DFT results

According to r2SCAN+rVV10 with independent particles and HSE06's gap, Ba3In2UO9 (P-3m1) has a high-frequency dielectric constant ε_∞ in the independent-particle approximation of 4.07, an Abbe coefficient of 30.9, a polarization-dependent absorption edge shift of 0.15 eV, a photovoltaic efficiency limit for an absorber thickness of 500 nm of 0.7 % and an α(589 nm) of 0.00 per μm.